DFT results

We ran r2SCAN meta-GGA on La3InAl in Cmcm, no. 63 and found that its cell volume per atom is 31 Å^3/atom. When ZrNiGa5 in P4/mmm is calculated with r2SCAN meta-GGA, the cell volume per atom is 16 Å^3/atom.